Calculated properties

| formula | space group | system | theory | remark | electron mobility at 300 K (normal to the strained plane) [cm²/(V s)] |
|---|---|---|---|---|---|
| lithium zirconium nitride (Li2ZrN2) | P-3m1 | under biaxial strain of +0.8% in the (0001) plane | PBEsol on HSE06 bands + spin-orbit coupling | doubtful | 6.916 |
| TiSi3C4 | P-4m2 | under biaxial strain of -1% in the (001) plane | PBEsol on HSE06 bands + spin-orbit coupling | doubtful | 71.03 |